First-principles data

Crystal & System & Method & Remark & Result \\
\hline
hydroxylated α-cristobalite SiO2(101) with 4.9 single silanols per nm² & etch step (*O)3Si(OH) + HCl(g) → (*O)3SiCl + H2O(g) (HCl replacing OH), 1.63 nm² cell & ωB97M-V//r2SCAN+rVV10 with a CCSD(T) cluster correction & r2SCAN+rVV10 missed its lab check on barriers & E_a from the adsorbed state 0.97 eV; transition-state energy relative to the separated reactants 0.66 eV; barrier for the reverse step, starting from the adsorbed products 0.70 eV; highest overall barrier between any state and a later state, with the desorption step counted 1.00 eV \\
hydrogen-covered silicon (001)-2×1 surface with a single subsurface arsenic atom immediately under the reacting site & reaction H* + H* → H2(g) (recombinative desorption) at the two atoms of one dimer (Si-H and Si-H), 2.36 nm² cell & r2SCAN+rVV10 & this method missed its lab check on barriers & E_a 2.29 eV \\